Calculated properties

Within SCAN, ordered Si0.5Ge0.5 (P6_3mc) (-4.5% biaxial strain in the (11-20) plane, other dimensions held) is found to have a theoretical E_gap of 0.0 eV. When Si0.5Ge0.5 (alloy, amorphous) is measured, the optical gap is 1.45 eV (film, hydrogenated a-Si,Ge:H, about 50 at.% Ge, glow discharge, Tauc plot).
CoNiSn2 intermetallic (P-3m1) was studied in DFT-r2SCAN, where its theoretical E_gap equals 0.0 eV.
Within LAK, zirconium titanium niobium silicide (ZrTiNb4Si12) (P2) is found to have a theoretical E_gap of 0.0 eV.
Within DFT-PBE, ordered Si0.5Sn0.5 (Pmma) (-1.2% biaxial strain in the (100) plane) is found to have a theoretical E_gap of 0.0 eV.